Calculated properties

Within LDA, wurtzite AlN with Zn on 8.33% of the cation sites and Zr on 8.33% of the cation sites ((0001) film at +1% biaxial strain, one quasi-random Al40Zn4Zr4N48 cell, single domain) (remark: not checked against measurements) is found to have an e33 of 2.19 C/m2, an e31 of -0.67 C/m2, an e15 of -0.30 C/m2 and an effective e31 of a clamped film of -1.61 C/m2.
the Al(CH3)Cl2 adsorbate on Ru(0001) was studied in detailed balance with unit sticking on optB88-vdW//rev-vdW-DF2 (remark: the same calculation in rev-vdW-DF2 missed its lab check on binding energies; a bond is so stretched that an adsorbate may be little more than its pieces; some starts fell apart, so it may be short-lived), where its desorption rate constant at 200 °C, log10(k/s⁻¹) equals -7.1, its desorption rate constant at 300 °C, log10(k/s⁻¹) equals -3.0 and its desorption rate constant at 400 °C, log10(k/s⁻¹) equals -0.1.
Within GGA-PBEsol, H substituting for O in a stack of amorphous SiO2 sandwiched between Ru(0001) electrodes, with 1.1 nm⁻² of excess O (1.3 Å from the outermost atomic plane of the electrode at interface 1, coordinated by 1 Ru and 1 Si, 10.5×10¹³ cm⁻²) (remark: one site in one model; the defect moves or rebonds away from this site; not checked against measurements) is found to have an E_form (EF = electrode Fermi level, μ referenced to molecular H2 and O2) of 2.55 eV.
Within r2SCAN+rVV10, Gd-doped m-Hf0.5Zr0.5O2 (P21/c), 12.5 cat% Gd, with 3.12% compensating O vacancies (epitaxial constraint: polar phase (001), biaxial strain -2%, orientation of lowest energy for this phase, 1 SQS, Hf14Zr14Gd4O62) is found to have an average transverse effective charge Z*T of Gd of 4.01 e, an average transverse effective charge Z*T of Hf of 5.14 e, an average transverse effective charge Z*T of Zr of 5.20 e and an average transverse effective charge Z*T of O of -2.59 e.